| compound | symmetry | system | method | remark | result |
|---|---|---|---|---|---|
| ZrTiSnS6 | R3 | - | r2SCAN+D3(BJ) | - | m_h* (harmonic average over directions) 0.771 m₀ |
| Ge3Bi2Te6 | Cm | Sb substitutional on Te (site 4 of 6), site fraction 1/18 | r2SCAN+rVV10 | - | ΔE_sub 0.44 eV |
| Hf3Pd4Ge2Si2 | C2/m | - | optB88-vdW | - | mean density of states in a window of roughly ±0.4 eV centred on E_F 0.336 states/eV per atom |
| Fe6Ga | R-3m | (0001) surface plane, 17.1-Å-thick slab | r2SCAN+rVV10 | doubtful: it includes the strain energy of another functional's geometry | surface energy γ 3.20 J m⁻² |